a-InGaZnO4 (cooling rate 270 K/ps), In atom (with a share of the trapped electrons; neighbours O at 2.11, 2.14, 2.16 and 2.19 Å; nearest metal In at 2.85 Å; 4.11 Å from the defect) at interstitial H (charge -1; as a hydroxyl; nearest metals Ga at 2.2 Å, In at 2.6 Å, In at 2.6 Å, Zn at 2.9 Å and In at 3.4 Å) by LAK ΔSCF on r2SCAN geometries (remark: not checked against measurements; a learned potential made the glass; it may ionize in a larger cell; metals trap two of the electrons, and in HSE06 such forms are almost never as stable as charge +1; without the cell's charged background, about 0.2 eV higher per unit of positive charge) => In 3d core-level shift (CLS) from the mean In binding energy in the pristine film -0.33 eV